DFT results

Within scalar-relativistic Hartree-Fock, an isolated pair of neutral Ar and Pb atoms (lowest electronic state found, relative to the separate atoms) (remark: not checked against measurements; lacks spin-orbit coupling, which matters here) is found to have an interaction energy (1.6 Å apart) of 21.29 eV, an interaction energy (1.8 Å apart) of 10.63 eV, an interaction energy (2 Å apart) of 5.375 eV, an interaction energy (2.2 Å apart) of 2.745 eV, an interaction energy (2.4 Å apart) of 1.408 eV and an interaction energy (2.6 Å apart) of 0.722 eV.

Within r2SCAN ΔSCF on r2SCAN+rVV10 geometries, a C atom (in C6H7; bonded to H and 2 C, and to Ru of the surface; one of 4 alike) of reacted Pt(MeCp)Me3 (split into C2H6Pt (on Ru), C6H7 (on Ru) and CH3 (on Ru)) on bare Ru(0001) (coverage 0.99 per nm²) (remark: not checked against measurements; other products may be lower) is found to have a core-level C 1s binding-energy shift (relative to C bonded to H, 2 C and Pt in gaseous Pt(MeCp)Me3, 1.41, 1.43 and 2.33 Å from its heavy neighbours, after adding the adsorbate-free surface's work function) of -1.14 eV, an initial-state part of the C 1s shift (relative to C bonded to H, 2 C and Pt in gaseous Pt(MeCp)Me3, 1.41, 1.43 and 2.33 Å from its heavy neighbours, after adding the adsorbate-free surface's work function) of 1.25 eV and a final-state (screening) part of the C 1s shift (relative to C bonded to H, 2 C and Pt in gaseous Pt(MeCp)Me3, 1.41, 1.43 and 2.33 Å from its heavy neighbours, after adding the adsorbate-free surface's work function) of -2.39 eV.

Within r2SCAN+rVV10, the band of the Ge-H stretch of GeH2 bonded to two Si (the lower in wavenumber of 2 such; one mode per cell) at the reacting site before the step Cl* + H* → HCl(g) (with one atom from each of two neighbouring top atoms that aren't dimerised (SiH-Cl and GeH-H); each site atom also has an outer H) on otherwise H-covered Si(001)-2×1 (2.4 nm² cell) is found to have a harmonic wavenumber of 2083 cm-1, an anharmonic wavenumber (Morse estimate) of 2003 cm-1 and a harmonic wavenumber with D in place of H of 1481 cm-1.

Within DFT (r2SCAN), an O atom (bonded to 2 In, 1 Ga and 1 Zn; to 1 In, 1 Ga and 1 Zn without the defect; 3.91 Å from the defect) at an O vacancy holding one H (charge +1; as H on metal; the missing O was bonded to 2 In and 2 Ga; nearest metals In at 2.0 Å, Ga at 2.3 Å, In at 2.3 Å, Ga at 2.4 Å and In at 2.9 Å) in amorphous In-Ga-Zn oxide (In:Ga:Zn = 3:2:1) (remark: not checked against measurements; a learned potential made the glass; without the cell's charged background, about 0.2 eV higher per unit of positive charge; with the core hole its sign may differ) is found to have an initial-state O 1s binding-energy shift (relative to its element's mean in the defect-free film) of 0.74 eV and an initial-state O 1s binding-energy shift (relative to the same atom without the defect) of 0.35 eV.

Ga on P's site in zinc-blende InP (F-43m) (net spin 0 μB at charge +4 and 1 μB at charge +3, in a metastable form at charge +3) was studied in DFT (r2SCAN) (remark: it has rearranged away from the named sites; one charge is never the lowest (negative U); other motions may carry the capture; such barriers missed their lab check, and real ones can be far lower), where its Marcus capture barrier (electron capture at charge +4) equals 0.51 eV.

gaseous AgCp (name: (cyclopentadienyl)silver) was studied in ωB97M-V//ωB97X-D3(BJ), where its C 2p share of the orbital emptied by vertical ionization equals 97 % and its root-mean-square radius of the orbital emptied by vertical ionization equals 1.8 Å.

Within HSE06 on r2SCAN geometries (VASP), Si substituting for Sb at an intrinsic stacking fault (ISF) on (111) in aluminum antimonide (AlSb) (F-43m, No. 216) (q = -1) (remark: not checked against measurements; uncertain by about 0.005 eV from the potential step across the fault) is found to have a segregation energy (on the site nearest the fault plane, negative if bound, from the side of the polar fault on which the guest's energy is lower) of 0.030 eV and a segregation energy (on the lowest site near the fault, negative if bound, from the side of the polar fault on which the guest's energy is lower) of 0.007 eV.

a Pca2_1 HfO$_2$ (010) slab in vacuum (6 cation layers) (P ∥ c, 3 H$_2$O(ads) per face, 26 Å² cell) was studied in PBEsol on r2SCAN+rVV10 geometries (remark: not checked against measurements), where its energy relative to the bulk monoclinic (P21/c) phase and free H2O at 0 K equals -101.2 meV per cation and its energy of the crystal that it was cut from relative to the bulk monoclinic (P21/c) phase equals 60.0 meV per cation.

The reaction Mo(NtBu)2(NMe2)2 → Mo(NtBu)2(NMe2)* + NMe2* (Mo(NtBu)2(NMe2)2 = bis(tert-butylimido)bis(dimethylamido)molybdenum) at a full inhibitor layer of bis(dimethylamino)dimethylsilane (bound by SiMe2(NMe2)2 → SiC4H12N* + C2H6N*; 1.3 per nm²) on bare W(110) (1.48 nm² cell) was studied in r2SCAN+rVV10 (remark: not checked against measurements; a product has no bond to the surface, and might desorb; the inhibitors move aside, over an unknown barrier), where its reaction energy (from the separated reactants to the adsorbed products) equals 0.14 eV.

Within r2SCAN+rVV10, the point defect Ru$_\text{i}$ in 3R-molybdenum disulfide (R3m, No. 160) (remark: the spin is unsure; a lower state may be missing) is found to have a local moment on the Ru atom (charge 0, in its PAW sphere) of 0.83 μB and a local moment on the Ru atom (charge -1, in its PAW sphere) of 0.35 μB.

the reactant complex of the gas-phase reaction Hf(CH3O)3Cp + HOSiH2OSiH2OH → Hf(OSiH2OSiH2OH)(CH3O)2Cp + CH3OH (singlet; path: direct proton transfer from the second OH; second reactant: a molecular model of a pair of neighbouring silanols; surface modeled: silica) was studied in PBE0-D3(BJ)//ωB97X-D3(BJ) (remark: not checked against measurements), where its enthalpy at 298 K relative to the separated reactants equals -64.7 kJ/mol.

the second transition state for cleavage of the Si–O bond in the SiO$_2$ cluster model Si(OH)F$_2$-OSiH$_3$ by NH$_2$O⁻ in water (3 further explicit waters, etchant at 1 mol/L, associative path; at this point: Si-O forms) was studied in ωB97M-V/SMD//B3LYP-D4, where its Si-O Wiberg bond order (bond to the leaving group) equals 0.61, its intrinsic atomic orbital charge on the central Si equals 1.90 e, its intrinsic atomic orbital charge on the leaving O equals -1.04 e and its Si-O Wiberg bond order (forming bond) equals 0.16.

gaseous TaMe⁻ (quartet, anion of: methyltantalum) was studied in PBE0-D3(BJ)//ωB97X-D3(BJ) (remark: the doublet is spin-contaminated, so the true gap may differ much), where its electronic energy of the doublet relative to the quartet equals 0.51 eV.

Within a mean-field microkinetic model on optB88-vdW//rev-vdW-DF2 (worse than guessing on published processes), the thermal ALD cycle Nb(CH$_3$)$_3$Cl$_2$ → purge → SiH$_4$ → purge for NbSi$_2$ on the Si-terminated (10-12) surface of NbSi$_2$ (doses: 10 Pa for 2 s then 100 Pa for 10 s, with 5 s purges) (remark: this model missed its lab check; the model has no sink for the precursor's carbon, so any that stays limits growth; some by-products' volatility is assumed; saturation is unsure, as dense layers rebuild the surface; no growth of NbSi2, with solid SiC favoured; that may be false, as this functional puts deposition too far uphill) is found to have a net Nb growth per cycle (200 °C) of 0.00 atoms/nm² and a net Si growth per cycle (200 °C) of 0.00 atoms/nm².

Within r2SCAN+rVV10, a gain peak (mostly the symmetric C-H stretch of CH3 bonded to Si) in the infrared difference spectrum (after less before, reacting groups only, field normal to the surface, 20 cm-1 line width) of the step SiMe3(NMe2) → SiMe3* + NMe2* on bare AlN(10-10) (0.9 nm² surface cell) (remark: the product may have lower forms) is found to have a harmonic wavenumber of 3010 cm-1.

a single Ni-for-Si substitution in the terminating Si plane of Mo$_3$Si(110) was studied in r2SCAN+rVV10 on rescaled rev-vdW-DF2 geometries (remark: the same calculation in rev-vdW-DF2 missed its lab check on pure metals), where its substitution energy (Ni taken from ferromagnetic solid Ni, Si returned to solid Si) equals 2.19 eV and its segregation energy (from the like site 3.2 Å deep, negative if this site is favored) equals 0.95 eV.

the ionizing electron–ClNO$_2$ collision yielding a ClNO cation made of loosely bound fragments, neutral O and 2 free electrons in the gas phase was studied in B2GP-PLYP-D3(BJ)//ωB97X-D3(BJ) (remark: not checked against measurements), where its thermochemical threshold energy at 0 K equals 13.43 eV.

The point defect Mo$_\text{i}$ in tungsten carbide (WC) (P-6m2, No. 187) was studied in DFT (r2SCAN) (remark: not checked against measurements), where its solution energy (against bulk Mo) equals 11.41 eV.

Within hybrid DFT (HSE06), boron-doped wurtzite GaN (25% of cation sites) (zero pressure, one Ga$_{36}$B$_{12}$N$_{48}$ SQS) (remark: this method missed its lab check) is found to have a computed band gap (counting any defect levels) of 3.79 eV.

The reaction C2H3O2* + H2O → AcOH + OH* at a full inhibitor layer of acetic acid (bound by AcOH + OH* → C2H3O2* + H2O; 5.4 per nm²) on a-Al$_2$O$_3$ with an OH site density of 7.2 sites/nm² (surface cell area 1.11 nm²) was studied in r2SCAN+rVV10 (remark: this method missed its lab check on layers' densities and losses; one patch of a glass that a learned potential made; the slab has a lower form), where its reaction energy (from the separated reactants to the adsorbed products) equals 0.33 eV, its reaction energy (from the separated reactants to the separated products) equals 1.18 eV and its desorption energy of the gaseous product equals 0.85 eV.

interstitial K in amorphous TiSi$_2$O$_6$ (q = +1, midgap Fermi level, mean over the most stable site in each supercell) was studied in DFT (r2SCAN) (remark: not checked against measurements; a learned potential made the glass), where its solution energy (against bulk K) equals -3.65 eV and its solution energy (against a free K atom) equals -4.49 eV.

Within B2GP-PLYP-D3(BJ)//ωB97X-D3(BJ), the gas-phase dissociative ionization e⁻ + HfCp(OMe)2 → HfCp(OMe) + OCH3⁺ (rearranged) + 2 e⁻ (remark: not checked against measurements) is found to have a thermochemical threshold energy at 0 K of 12.31 eV.

Within r2SCAN-D4//ωB97X-D3(BJ), the gas-phase ion-pair formation e⁻ + SiF2(OtBu) → SiF(OtBu)⁺ + F⁻ + e⁻ (remark: not checked against measurements) is found to have a thermochemical threshold energy at 0 K of 10.24 eV.

Within binary-encounter-Bethe (BEB) theory on Hartree-Fock orbitals with an ωB97M-V threshold, gaseous BMe2(NCO) (name: (isocyanato)dimethylborane) (remark: not checked against measurements) is found to have a total electron-impact ionization cross section at 100 eV of 11.2 Å², a total electron-impact ionization cross section at 200 eV of 9.17 Å², a total electron-impact ionization cross section at 500 eV of 5.51 Å² and a total electron-impact ionization cross section at 1000 eV of 3.37 Å².

An O atom (bonded to 1 In, 1 Ga and 2 Zn; 2.50 Å from the defect) at an O vacancy holding two H (charge 0; as two H on metals; the missing O was bonded to 1 In and 3 Zn; nearest metals Zn at 1.8 Å, In at 2.1 Å, Zn at 2.1 Å, Zn at 2.6 Å and Zn at 3.5 Å) in a-In–Ga–Zn–O with cation ratio In:Ga:Zn = 1:1:2 was studied in LAK on r2SCAN geometries (remark: such values missed their lab check; a learned potential made the glass), where its quadrupole coupling C_Q of ¹⁷O equals 4.10 MHz.

Within ωB97M-V//ωB97X-D3(BJ), the gas-phase ion-pair formation e⁻ + CoMe(CO) → CoMe⁻ + CO⁺ + e⁻ (remark: not checked against measurements; a ground state's spin is unsure) is found to have a thermochemical threshold energy at 0 K of 14.90 eV.

Within r2SCAN+rVV10, polar orthorhombic (Pca21) ZrO$_2$ with Mn on 9.38% of the cation sites and compensating vacancies on 4.69% of the O sites (zero stress, one Zr$_{29}$Mn$_3$O$_{61}$ SQS supercell, coherent switching, oxygen moving across the cation planes, Pbcm pathway) (remark: not checked against measurements; a more distorted form of the stress-free polar phase is lower) is found to have a switching barrier of 142.4 meV per formula unit, an energy of the reversed state relative to the start, with the dopants left in place of 29.5 meV per formula unit and a spontaneous polarization (half the charge switched along c) of 71.9 μC/cm².

Within r2SCAN with semicore states, an O atom (bonded to 3 Ga at 1.85 to 2.05 Å) in a-In–Ga–Zn–O with cation ratio In:Ga:Zn = 2:2:1 (non-defective cell, melt-quench realization 3) (remark: such values missed their lab check; a learned potential made the glass) is found to have a quadrupole coupling C_Q of ¹⁷O of 5.46 MHz.

Within rev-vdW-DF2//r2SCAN+rVV10, MgCp2 adsorbed on Ge(100)-(2×1), with one Cl on each dimer atom (coverage 0.78 per nm², reacted: MgC10H10Cl (with Cl from the surface, on Cl and Ge), 4 Mg-C bonds opened) (remark: not checked against measurements; other products may be lower) is found to have a reactive adsorption energy from the gas (negative if exothermic) of -0.91 eV.

Within RPBE//r2SCAN+rVV10, the reaction GeH4(g) → GeH3* + H* (dissociative adsorption) at two bonded surface atoms (bare Ge and bare Ge) on otherwise hydrogen-covered silicon (110) surface (1.25 nm² supercell) (remark: not checked against measurements) is found to have an adsorption energy before reaction (negative if bound) of 0.17 eV and a reaction energy (from the separated reactants to the product) of -1.05 eV.

SiClN(CH$_3$)$_2$* → N(CH$_3$)$_2$* + SiCl* over the Si-terminated (011) facet of RhSi (MnP-type structure, b < a < c) was studied in RPBE//rev-vdW-DF2, where its activation barrier from the adsorbed reactant equals 0.39 eV.

rock-salt MgO ((111) film at +2% biaxial strain, space group R-3m) was studied in r2SCAN+rVV10 (remark: not checked against measurements), where its strain energy relative to the stress-free cell equals 18.9 meV per formula unit and its mean in-plane stress (positive if tensile) equals 7.9 GPa.